compound	symmetry	functional	remark	ratio of bulk modulus to shear modulus	longitudinal wave speed c_L [km/s]	shear wave velocity [km/s]	v_m [km/s]	Θ_D [K]	theoretical minimum κ_L [W m-1 K-1]
orthorhombic CaO10V4	Pmm2, No. 25	r2SCAN+U	-	1.71	5.62	3.22	3.58	453	1.2
MnPd3Al4	P4/mmm	r2SCAN meta-GGA	metallic, and in good metals electrons carry most of the heat	2.39	5.61	2.91	3.25	400	1.1